DFT results

MgCd2Zn5O8 in #156 by DFT (PBEsol) → incompressibility 127 GPa
HgF in #139 by r²SCAN+rVV10 → lattice parameter along the a axis 3.592 angstrom, ρ_calc 10.26 g/cm³ [expt.: a = 3.66, c = 10.9 Å (calomel type (D3_1)), density 8.73 g/cm³ (288 K)]
Al2Te4Se in #87 by hybrid DFT (HSE06) → theoretical E_gap 1.5 eV
ScZn3GaSe6 in #160 by BEEF-vdW → formation enthalpy -0.9 eV per atom